{"formula": "IrNiGeSi", "sg": "Pmc21, No. 26", "case": "+1.2% [001] uniaxial strain", "xc": "PBEsol", "DOS near EF (about ±0.2 eV) [states/eV per atom]": 0.343, "uniaxial normal stress (compression negative) [GPa]": 2.201}
{"formula": "AuSn3", "sg": "Fm-3m, No. 225", "xc": "PBEsol", "DOS near EF (about ±0.2 eV) [states/eV per atom]": 0.457}